DFT results

Q: What does r²SCAN+rVV10 give for a surface Co atom (bonded to 9 Co, and to C of the adsorbate; level with the adsorbate-free surface's top heavy atom; one of 3 alike) beside the adsorbed product of the step SiMe3* → SiMe2* + Me* (earlier: SiMe3(NMe2) dissociates at its bond to NMe2) on bare Co(0001) (coverage 1.19 per nm²) (remark: the product may have lower forms)?
A: The shortest bond length Co-Co is 2.42 Å, the longest bond length Co-Co is 2.49 Å and the bond length Co-C (to the adsorbate) is 2.17 Å.